## InGaZnO4 (amorphous), O atom (neighbours Ga at 1.94 Å (which has 4 O), In at 2.25 Å (4 O), In at 2.27 Å (4 O), In at 2.27 Å (6 O); 2.82 Å from the defect) at an O vacancy (charge +1; the missing O was bonded to 2 In and 1 Zn; nearest metals In at 1.9 Å, In at 2.2 Å, Zn at 2.5 Å, Ga at 3.4 Å and Ga at 3.6 Å)
LAK on r²SCAN geometries results
remark: not checked against measurements; a learned potential made the glass; this form is never the stable one in HSE06
Fermi contact coupling A_iso of ¹⁷O: -130 MHz
oxygen-17 principal hyperfine parameter A of smallest magnitude: -108 MHz
principal ¹⁷O hyperfine coupling constant of intermediate magnitude: -109 MHz
oxygen-17 principal hyperfine parameter A of largest magnitude: -174 MHz